DFT results

Task: estimate the HSE06 result for a slab cut parallel to the (001) plane of HfSnO₄ (thickness ≈ 10 Å, indices referred to the ordered cell, Se substituted for the outermost O).
Answer: theoretical min. direct gap 0.920 eV

Task: estimate the HSE06 result for a (110)-oriented tetragonal HfNbMn₂ surface in P4/mmm (6.5 Å thick layer) (remark: doubtful).
Answer: electron work function 4.32 eV

Task: estimate the r²SCAN+D3(BJ)-ATM result for carbon replacing sulfur (4-fold site) in trigonal AgAlS₂ in P3m1 (on 1 of 18 sublattice sites).
Answer: total spin moment ms of the cell 2 Bohr magnetons and largest on-site spin moment 0.702 Bohr magnetons

Q: What does r²SCAN+rVV10 give for orthorhombic Cs₂Mn₃Se₄ in Ibam (remark: not the ground state)?
A: The largest on-site spin moment is 4.506 Bohr magnetons.